First-principles data

DFT (PBEsol) gives the (11-20) surface of VW3CN3 [P3m1] (4.3 Å film) a mean density of states in a window of roughly ±0.2 eV centred on E$_{F}$ of 0.851 states/eV per atom.

DFT (PBEsol) gives ScAuCuGa [F$\bar{4}$3m] a ΔH$_{f}$ of -0.52 eV atom⁻¹.

SG4 predicts that the (110) surface of WPd8 [I4/mmm] (11.6 Å film) has a workfunction of 4.71 eV.

HSE12 predicts that the (110) surface of monoclinic HfO2 [P21/c] (3.6 Å film) has a calculated bandgap energy of 5.92 eV. Experiment gives bulk HfO2 (monoclinic, P21/c) a band gap of 5.7 eV.

hybrid DFT (HSE06) gives Ga substituting for V in UV2O6 [P-31m] (1 in 6) a net spin magnetic moment per cell of 10 Bohr magnetons and a maximum local spin moment of 1.344 Bohr magnetons.

PET-MAD-S 1.6 (machine-learned potential) gives Sn$_{4}$BiTe$_{5}$ [I4/m] an elastic modulus C$_{44}$ of 6.36 GPa and a Hill-averaged Poisson ratio of 0.311.

MACE-MPA-0 (machine-learned potential) predicts that Fe2PdNi [I4/mmm] (remark: without LO-TO splitting) has a highest phonon wavenumber at q = 0 (without LO–TO splitting) of 232 1/cm.

DFT (r2SCAN) predicts that Co5Ir7 [Cmmm] has a B$_{0}$ of 283 GPa.

DFT (PBEsol) gives ordered InGaS$_{0.5}$Te$_{2.5}$ [Cm] a mean density of states in a window of roughly ±0.2 eV centred on E$_{F}$ of 0.064 states/eV per atom.

DFT (PBEsol) gives ordered Cs$_{0.6}$Rb$_{0.4}$I [C2/m] (remark: without LO-TO splitting) a highest phonon wavenumber at q = 0 (without LO–TO splitting) of 74 1/cm.

DFT (LDA) predicts that a 2D slab of Nb$_{2}$WS$_{4}$Se$_{2}$ [Cm] (2 layers thick) has a mean density of states in a window of roughly ±0.2 eV centred on E$_{F}$ of 0.661 states/eV per atom.

r2SCAN+SOC gives the (11$\bar{2}$0) La$_{2}$GaTe surface [R$\bar{3}$m] (10.8 Å slab) (remark: doubtful: it includes the strain energy of another functional's geometry) a surface energy per unit area of 0.88 J/m².

HLE16 gives ordered GeSe$_{0.25}$Te$_{0.75}$ [Pm] a median photon energy of the optical transitions of 1.744 eV.

DFT (LDA) predicts that a substitutional Zn impurity at the Al site in ordered ZrIn$_{0.5}$Al$_{0.5}$ [P4/mmm] (substitution level 1/8) has a mean density of states in a window of roughly ±0.4 eV centred on E$_{F}$ of 0.688 states/eV per atom.

hybrid DFT (HSE06) predicts that a substitutional P impurity at the B site (6-fold site) in Nb$_{7}$Ru$_{6}$B$_{8}$ [P6/m] (substitution level 1/16) has a substitution energy E$_{sub}$ of 0.07 eV.

hybrid DFT (HSE06) gives the (101) HfTa$_{4}$Si$_{3}$ surface [I4/mcm] (11.3 Å slab) a mean density of states in a window of roughly ±0.2 eV centred on E$_{F}$ of 0.425 states/eV per atom.

r2SCAN+rVV10 gives a substitutional Te impurity at the S site (5-fold site) in CsLiMgS$_{2}$ [C2/m] (substitution level 1/12) a calculated largest E$_{g}$ near the Fermi energy of 3.160 eV and a calculated gap between the highest occupied and lowest unoccupied levels of 3.160 eV.

SevenNet-0 (machine-learned potential) predicts that Hf$_{2}$TaIr$_{5}$ [Pbam] has a mean atomic volume of 16.2 A^3/atom.

DFT (PBEsol) predicts that Al substituting for Ge in La2Rh3Ge [P63/mmc] (1 in 6) has a mean density of states in a window of roughly ±0.4 eV centred on E$_{F}$ of 0.634 states/eV per atom.

optPBE-vdW predicts that the (001) YNi$_{2}$Zn$_{4}$ surface [P4$_{2}$/mnm] (10.1 Å slab) has a mean density of states in a window of roughly ±0.2 eV centred on E$_{F}$ of 0.578 states/eV per atom.

r2SCAN+rVV10+SOC gives a neutral Ba vacancy in BaCu2InS4 [I-42m] (32-atom cell) (remark: doubtful: the average over energy may be far from the value at the Fermi level itself, and can even change the other way) a mean density of states in a window of roughly ±0.4 eV centred on E$_{F}$ of 0.419 states/eV per atom.

MS-B86bl gives a substitutional P impurity at the O site (site 2 of 2) in β-BeH$_{2}$O$_{2}$ (substitution level 1/16) (remark: doubtful: it includes the strain energy of another functional's geometry) a substitution energy E$_{sub}$ of 5.93 eV.

rMS-RPBEl predicts that AuBi2Sb [R-3m] has a mean density of states in a window of roughly ±0.2 eV centred on E$_{F}$ of 0.470 states/eV per atom and an average band velocity magnitude at E$_{F}$ of 12.05 10⁵ m/s.

BLYP predicts that the (0001) K$_{4}$PdAs$_{2}$ surface [R$\bar{3}$m] (9.2 Å slab) has a mean density of states in a window of roughly ±0.2 eV centred on E$_{F}$ of 0.786 states/eV per atom.

WC predicts that Y$_{2}$PtAg [P4/mmm] (remark: doubtful) has a mean density of states in a window of roughly ±0.2 eV centred on E$_{F}$ of 0.680 states/eV per atom.

hybrid DFT (HSE06) gives In substituting for Sn in Sn2Si5Ge7 [I-4m2] (1 in 4) a calculated largest E$_{g}$ near the Fermi energy of 0.231 eV and a calculated gap between the highest occupied and lowest unoccupied levels of 0.000 eV.

DFT (PBEsol) predicts that a substitutional Ir impurity at the Ge site in Ti$_{4}$Co$_{7}$Ge$_{6}$ [Im$\bar{3}$m] (substitution level 1/12) has a mean density of states in a window of roughly ±0.4 eV centred on E$_{F}$ of 0.664 states/eV per atom.

hybrid DFT (HSE06) predicts that a (010) slab of Ti$_{3}$V$_{2}$C$_{5}$ (t ≈ 8 Å, outermost Ti atoms replaced with Ta) has a workfunction of 3.63 eV.

PET-MAD-S 1.6 (machine-learned potential) predicts that the (100) TiNb$_{2}$Si$_{2}$ surface [P4/mbm] (10.0 Å slab) has a surface energy per unit area of 2.88 J/m².

DFT (r2SCAN) gives a neutral S-on-Tl antisite defect in Li$_{2}$ThTl$_{2}$S$_{4}$ [C2/m] (36-atom simulation cell) a mean outward displacement of first-shell atoms from the defect site of 0.105 angstrom and a max. displacement of host atoms of 1.211 angstrom.

hybrid DFT (HSE06) predicts that a substitutional Ga impurity at the B site in Sc$_{2}$Rh$_{5}$B$_{2}$Si [P4/mbm] (substitution level 1/8) has a mean density of states in a window of roughly ±0.4 eV centred on E$_{F}$ of 0.180 states/eV per atom.

r2SCAN+SOC predicts that the (100) surface of YPt2Cu [I4/mmm] (4.1 Å film) has a mean density of states in a window of roughly ±0.2 eV centred on E$_{F}$ of 0.457 states/eV per atom.